First-principles data

NbWS4 in Cm (-3% uniaxial strain along [010]) was studied in GFN1-xTB (tight binding), where its volume per atom equals 16.0 Å³/atom.
Within rev-vdW-DF2, PbZnSSe in Amm2 is found to have a volume per atom of 23.5 Å³/atom.
Within DFT (PBEsol), InGaAlAs3 in Cm, No. 8 is found to have a volume per atom of 24.5 Å³/atom.
Within DFT (PBE), PbSiGe2 in P3m1, No. 156 is found to have a volume per atom of 27.3 Å³/atom.